First-principles data

## CdSiP2 (space group I-42d)
BSE on r2SCAN results
linear dichroism of the P K edge: 0.09 Mb
depth of the P K edge's first peak under the conduction band by the Bethe-Salpeter equation: -0.6 eV

## Ca$_{3}$AsP$_{2}$ (space group P$\bar{6}$2m, #189)
BSE on r2SCAN results
linear dichroism of the P K edge: 0.61 Mb
depth of the P K edge's first peak under the conduction band by the Bethe-Salpeter equation: 0.6 eV

## YPS (space group Pnma, #62)
BSE on r2SCAN results
linear dichroism of the P K edge: 0.51 Mb
depth of the P K edge's first peak under the conduction band by the Bethe-Salpeter equation: -0.3 eV

## luzonite-type In$_{0.25}$Ga$_{0.75}$P (space group P$\bar{4}$3m, #215)
BSE on r2SCAN results
linear dichroism of the P K edge: 0.00 Mb
depth of the P K edge's first peak under the conduction band by the Bethe-Salpeter equation: -1.2 eV

## PrP3O9·5H2O (space group P-1)
BSE on r2SCAN results
linear dichroism of the P K edge: 1.46 Mb
depth of the P K edge's first peak under the conduction band by the Bethe-Salpeter equation: 1.9 eV